Calculated properties

According to hybrid DFT (HSE06), Sc4PAsBiSb [P2/m] has a bulk modulus of 82 GPa.

At the DFT-PBEsol level, Li3Lu3Zn2Ag [P-62m] shows a bulk modulus of 51 GPa.

According to PET-OMat-S+D3(BJ) (machine-learned potential), CsK3Ag2Sb2 [Pm] has a bulk modulus of 18 GPa.

According to DFT-PBEsol, BaSr3Br4I4 [I4mm] has a bulk modulus of 28 GPa.

According to hybrid DFT (HSE06), GaGe2Sb [I-42d] has a bulk modulus of 58 GPa.

According to DFT-PBEsol, ordered InAs0.4Sb0.6 [R-3m] has a bulk modulus of 61 GPa.

At the PET-OMat-S (machine-learned potential) level, CaPdRhGe2 [I-4m2] shows a bulk modulus of 89 GPa.

According to PET-OMat-S (machine-learned potential), La3Sb2Se [P-3m1] has a bulk modulus of 56 GPa.

According to DFT-PBEsol, InGa2Al2Sb5 [Imm2] has a bulk modulus of 51 GPa.

According to HSE12, CdGaAlSSe3 [P1] has a bulk modulus of 38 GPa.

According to SevenNet-0 (machine-learned potential), CsNaO2Cl [Cm] (remark: doubtful: it relaxed to a cell whose proportions differ from the given one's by over 8%) has a bulk modulus of 18 GPa.

At the DFT-PBEsol level, CsNa2As [R-3m] shows a bulk modulus of 13 GPa.